Simulation summary

We ran r2SCAN meta-GGA on CsAuTl [No. 14] and found that its field gradient Vzz (Au) is -17.2 ×10²¹ V/m² and its field gradient's asymmetry (Au) is 0.86. When Hf replacing Mg (Hf_Mg) in magnesium monoxide (MgO) (in the growth environment that most promotes this defect) is calculated with r2SCAN with HSE06 band edges, the formation energy with Fermi level at valence band top (charge +2) is -7.38 eV, the formation energy with Fermi level at valence band top (charge +1) is -1.80 eV and the formation energy with Fermi level at valence band top (charge 0) is 4.55 eV. We ran r2SCAN+SOC on SrCrTeO6 [No. 163] and found that its orbital moments (spins along [1 −0.26 −0.98], Cr) is -0.031 μB and its orbital moments (spins along [1 0.61 0.15], Cr) is -0.031 μB. We ran r2SCAN shifted to the HSE06 gap on IrSe2F [No. 12] and found that its direct absorption at 589 nm is 13 per μm. We ran r2SCAN+SOC on AgBiSeS [No. 186] (remark: The undoped crystal's own electrons and holes change the coefficient by 10 μV/K or more up to 10¹⁹ per cm³ at 600 K and up to 10²⁰ at 900 K, and the second set's often at heavier doping and lower temperature too. Those values, of which some even have their sign reversed, hang on the gap, and on giving electrons and holes the same relaxation time. r2SCAN usually makes a gap too narrow. HSE06 gives these bands a gap of 0.85 eV) and found that its undoped Seebeck coefficient (300 K) is -717 μV/K. We ran r2SCAN meta-GGA on SrMg2Sn4 [No. 15] and found that its universal anisotropy index is 2.3. When PtS2O6F2 [No. 147] is calculated with r2SCAN+rVV10, the rms displacement at 298 K (Pt, c) is 0.127 Å, the rms displacement at 298 K (Pt, perpendicular to c) is 0.109 Å, the rms displacement at 298 K (S, c) is 0.122 Å, the rms displacement at 298 K (S, perpendicular to c) is 0.120 Å, the rms displacement at 298 K (O, c) is 0.174 Å and the rms displacement at 298 K (O, perpendicular to c) is 0.138 Å. We ran r2SCAN+SOC on MnFeSi4 [No. 123] and found that its orbital moments (spins along a, Mn) is 0.031 μB.